crystal; system; method; remark; In 3d5/2 BE shift from the substrate signal [eV]
bare bixbyite In2O3(111); "surface In atom (bonded to 5 O, and to Cl of the adsorbate; 1.3 Å below the adsorbate-free surface's top heavy atom) beside reacted TaCl5 (split into Cl4Ta (on In and O) and Cl (on In)), coverage 0.56 per nm²"; HSE06 ΔSCF on r²SCAN+rVV10 geometries; "its lab check passed, but had no case like this; other products may be lower"; 0.53